r2SCAN+rVV10 run on Si(100)-(2×1):H with one H on each dimer atom, etch step (*Si)2(*SiH)SiF + F2(g) → (*Si)2SiF2 + *SiHF (F2 breaking the Si-Si dimer bond), lateral cell area of 1.18 nm² finished: zero-point correction to the reaction energy (from the separated reactants to the product) = 0.09 eV